Q: What does DFT (r2SCAN) give for HoMoB4 (Pbam, no. 55)?
A: The shear modulus is 202 GPa and the Young's modulus is 467 GPa.

Q: What does DFT (r2SCAN) give for Ti3H2 (Immm, no. 71)?
A: The shear modulus is 44 GPa and the Young's modulus is 118 GPa.

Task: estimate the DFT (r2SCAN) result for beta-BaHf(PO4)2.
Answer: shear modulus 45 GPa and Young's modulus 112 GPa

Task: estimate the DFT (r2SCAN) result for ThNiSi (I41md, no. 109).
Answer: shear modulus 42 GPa and Young's modulus 113 GPa

Task: estimate the DFT (r2SCAN) result for ScCo3GeC (P6/mmm, no. 191).
Answer: shear modulus 107.3 GPa and Young's modulus 275 GPa

Task: estimate the DFT (r2SCAN) result for MnFe2Co (Fm-3m).
Answer: shear modulus 59 GPa and Young's modulus 157 GPa

Q: What does DFT (r2SCAN) give for Ca4Al6O13 (I-43m)?
A: The shear modulus is 35 GPa and the Young's modulus is 95 GPa.

Task: estimate the DFT (r2SCAN) result for LaAl5 (P6/mmm).
Answer: shear modulus 35 GPa and Young's modulus 92 GPa